the gas-phase protolysis Al(CH3)2Cl + HI → Al(CH3)2I + HCl by ωB97X-D3(BJ) → Al-Cl distance (reacting bond in the first reactant) 2.11 Å, Al-Cl Mayer bond order (reacting bond in the first reactant) 1.14, Hirshfeld charge on the Al in the first reactant 0.58 e, H-I distance (reacting bond in the second reactant) 1.61 Å, H-I Mayer bond order (reacting bond in the second reactant) 0.99
gaseous AlCl(NMe3), name: chloro(trimethylamine)aluminium by ωB97X-D3(BJ) → Al-Cl distance 2.206 Å, Al-N distance 2.231 Å, Cl-Al-N angle 91 degrees
exit-channel complex of the gas-phase NbCl5 + AlH3 → NbHCl4 + AlH2Cl ligand exchange, total electron spin 0 by ωB97X-D3(BJ) → Al-Cl distance (bond that the reaction forms) 2.10 Å, Al-Cl Mayer bond order (bond that the reaction forms) 1.18
gaseous AlCl⁻, doublet, anion of: aluminium monochloride by ωB97X-D3(BJ) (remark: more diffuse functions might bind the anion more) → Al-Cl distance 2.279 Å
post-reaction complex of the silylation Al(CH3)2Cl + SiH4 → Al(SiH3)(CH3)2 + HCl in the gas phase, total electron spin 0 by ωB97X-D3(BJ) → Al-Cl distance (bond that the reaction breaks) 2.66 Å, Al-Cl Mayer bond order (bond that the reaction breaks) 0.28, H-Si distance (bond that the reaction breaks) 2.82 Å, H-Si Mayer bond order (bond that the reaction breaks) 0.02, Al-Si distance (bond that the reaction forms) 2.46 Å, Al-Si Mayer bond order (bond that the reaction forms) 0.84
AlCl3 + Si2H6 → AlHCl2 + SiH3SiH2Cl (gas-phase ligand exchange) by ωB97X-D3(BJ) → Al-Cl distance (reacting bond in the first reactant) 2.07 Å, Al-Cl Mayer bond order (reacting bond in the first reactant) 1.27, Hirshfeld charge on the Al in the first reactant 0.54 e, Si-H distance (reacting bond in the second reactant) 1.49 Å, Si-H Mayer bond order (reacting bond in the second reactant) 0.95, Hirshfeld charge on the Si at the reaction site in the second reactant 0.2 e
the product complex of the gas-phase ligand exchange TaCl5 + Al(N(CH3)2)3 → Ta(N(CH3)2)Cl4 + Al(N(CH3)2)2Cl, singlet by ωB97X-D3(BJ) → Al-Cl distance (bond that the reaction forms) 2.13 Å, Al-Cl Mayer bond order (bond that the reaction forms) 1.16
gaseous AlCl2(OPh) by PBE0-D3(BJ) → Al-Cl distance (centre to ligand) 2.067 Å, Al-O distance (centre to ligand) 1.668 Å, intrinsic atomic orbital charge on the central Al 1.21 e, Bader charge on the central Al 2.45 e